We ran DFT (PBEsol) on PrBi7Zr6O24 [P1, No. 1] and found that its f → unoccupied band transition energy within Hubbard-I is 5.6 eV.
When zircon terbium orthovanadate is calculated with DFT (PBEsol), the f → unoccupied band transition energy within Hubbard-I is 3.7 eV.
We ran DFT (PBEsol) on EuLu2O4 [Pnma, No. 62] and found that its f → unoccupied band transition energy within Hubbard-I is 1.9 eV.